We ran RPBE at r2SCAN's lattice on B on C's site next to P on Si's site in 3C-SiC (F-43m) (3C polytype, charge 0, C3v symmetry) and found that its mean distance from P to 3 C neighbours (for the defect's P) is 1.841 Å and its bond length B-P (at the defect) is 1.847 Å.